{"compound": "Nb3GeO8", "space_group": "#123", "method": "MACE-MPA-0 (machine-learned potential)", "lowest optical phonon frequency at Γ (imaginary shown as negative) [cm^-1]": -192.1}